crystal & system & method & remark & result \\
\hline
amorphous InGaZnO4 & O atom (bonded to 1 In, 2 Ga and 1 Zn; 2.93 Å from the defect) at an O vacancy (charge 0; the missing O was bonded to 1 In, 1 Ga and 1 Zn; nearest metals Zn at 1.7 Å, Ga at 1.7 Å, In at 2.5 Å, Ga at 2.6 Å and In at 2.9 Å) & DFT (r2SCAN) & such values missed their lab check; a learned potential made the glass; includes a lasting rearrangement of the glass; the sign means little, as η is near 1 & ¹⁷O C_Q -2.04 MHz; quadrupole asymmetry parameter η 0.96 \\
amorphous mixed oxide of indium, gallium and zinc in the atomic proportions 10:1:1 & O atom (bonded to 4 In; 2.93 Å from the defect) at interstitial H (charge +1; as a hydroxyl; nearest metals In at 2.5 Å, In at 2.6 Å, In at 2.6 Å, In at 2.9 Å and In at 3.1 Å) & LAK on r2SCAN geometries & such values missed their lab check; a learned potential made the glass & ¹⁷O C_Q 2.00 MHz \\